Simulation summary

We ran DFT (PBEsol) on monoclinic LiGaSTe (Pm, monoclinic) (remark: doubtful: the cell's symmetry or starting geometry may have kept it from a lower structure) and found that its electronic density of states near the Fermi level (within about 0.2 eV) is 0.162 states/eV per atom.
We ran DFT (PBE) on monoclinic Bi3P (Cm, monoclinic) (remark: doubtful) and found that its electronic density of states near the Fermi level (within about 0.2 eV) is 0.065 states/eV per atom.
When cubic BaHg (Pm-3m, cubic) (+2% biaxial strain in the (001) plane, other dimensions held) is calculated with PBE+D4, the electronic density of states near the Fermi level (within about 0.2 eV) is 0.719 states/eV per atom, the average Fermi velocity is 6.455 10⁵ m/s and the average in-plane stress (tensile positive) is 1.161 GPa.
When rhombohedral TaNbC2 (R-3m, rhombohedral) is calculated with PBEsol+SOC, the electronic density of states near the Fermi level (within about 0.2 eV) is 0.354 states/eV per atom and the average Fermi velocity is 7.208 10⁵ m/s.
We ran r2SCAN meta-GGA on cubic HfW (Pm-3m, cubic) and found that its electronic density of states near the Fermi level (within about 0.2 eV) is 1.510 states/eV per atom, its average Fermi velocity is 5.169 10⁵ m/s and its total energy with respect to the P4/mmm structure is -137.0 meV per atom.
We ran DFT (PBE) on orthorhombic TiVGe2Si2 (F222, orthorhombic) (-1.6% uniaxial strain along [100]) and found that its electronic density of states near the Fermi level (within about 0.2 eV) is 0.365 states/eV per atom, its strain energy per atom is 3.237 meV per atom and its tension-positive uniaxial stress is -4.553 GPa.
When Te (Pm-3m) (-3% uniaxial strain along [110]) is calculated with DFT (PBEsol), the electronic density of states near the Fermi level (within about 0.2 eV) is 0.565 states/eV per atom, the average Fermi velocity is 15.48 10⁵ m/s and the tension-positive uniaxial stress is -0.351 GPa.
When TaSnS4 (P-6m2) is calculated with PBE+D3(BJ), the electronic density of states near the Fermi level (within about 0.2 eV) is 0.470 states/eV per atom.
When orthorhombic WMo (Amm2, orthorhombic) (-0.75% uniaxial strain along [010]) is calculated with DFT-LDA, the electronic density of states near the Fermi level (within about 0.2 eV) is 0.548 states/eV per atom.
When trigonal Ag2CuIn (P3m1, trigonal) (-1.5% biaxial strain in the (0001) plane) is calculated with DFT (PBEsol) (remark: doubtful: the k-mesh, or the interpolation on it, may be too coarse), the electronic density of states near the Fermi level (within about 0.2 eV) is 0.300 states/eV per atom.
We ran rev-vdW-DF2 on trigonal PdAu3Ag (P3m1, trigonal) (on the lattice of PdAu3In) and found that its electronic density of states near the Fermi level (within about 0.2 eV) is 0.332 states/eV per atom.
When rock salt titanium mononitride is calculated with DFT-LDA, the electronic density of states near the Fermi level (within about 0.2 eV) is 0.387 states/eV per atom and the average Fermi velocity is 7.546 10⁵ m/s.
When a freestanding sheet of Ni2SeTe is calculated with DFT (PBEsol), the electronic density of states near the Fermi level (within about 0.2 eV) is 0.895 states/eV per atom.
When cubic Laves phase EuAl2 is calculated with r2SCAN meta-GGA (remark: doubtful), the electronic density of states near the Fermi level (within about 0.2 eV) is 1.112 states/eV per atom and the DOS spin polarization near E_F is 62.93 %.
When tetragonal Zr3TiN4 (P4/mmm, tetragonal) is calculated with DFT-LDA, the electronic density of states near the Fermi level (within about 0.2 eV) is 0.380 states/eV per atom.
We ran DFT (PBE) on tetragonal Mn2NCl (P-4m2, tetragonal) and found that its electronic density of states near the Fermi level (within about 0.2 eV) is 0.654 states/eV per atom, its average Fermi velocity is 2.309 10⁵ m/s, its DOS spin polarization near E_F is -54.01 % and its largest local spin magnetic moment μ_spin is 2.116 μ_B.
When rhombohedral PbGe2Si5 (R3m, rhombohedral) is calculated with DFT (PBE), the electronic density of states near the Fermi level (within about 0.2 eV) is 0.108 states/eV per atom.
When rhombohedral NbSi4CGe4 (R3m, rhombohedral) is calculated with r²SCAN+rVV10, the electronic density of states near the Fermi level (within about 0.2 eV) is 0.395 states/eV per atom.
When tetragonal PbCdS2 (P4/mmm, tetragonal) (on the lattice of PbCdSe2) is calculated with rVV10, the electronic density of states near the Fermi level (within about 0.2 eV) is 0.151 states/eV per atom and the average Fermi velocity is 5.344 10⁵ m/s.
When rhombohedral Ni4GeSi3 (R3, rhombohedral) (-1.2% biaxial strain in the (0001) plane) is calculated with r2SCAN meta-GGA, the electronic density of states near the Fermi level (within about 0.2 eV) is 0.318 states/eV per atom, the strain energy per atom is 2.876 meV per atom and the average in-plane stress (tensile positive) is -3.374 GPa.
When tetragonal Ca4SnBi (P4mm, tetragonal) is calculated with r²SCAN+rVV10, the electronic density of states near the Fermi level (within about 0.2 eV) is 0.682 states/eV per atom.
We ran DFT (PBE) on B2 CuZn and found that its electronic density of states near the Fermi level (within about 0.2 eV) is 0.252 states/eV per atom and its average Fermi velocity is 13.40 10⁵ m/s.
We ran r2SCAN meta-GGA on antiperovskite Sc3InB (at 3 GPa) and found that its electronic density of states near the Fermi level (within about 0.2 eV) is 0.876 states/eV per atom.
When orthorhombic CrNbSe4 (Cmmm, orthorhombic) is calculated with DFT (PBEsol), the electronic density of states near the Fermi level (within about 0.2 eV) is 0.539 states/eV per atom, the DOS spin polarization near E_F is 30.17 % and the largest local spin magnetic moment μ_spin is 2.312 μ_B.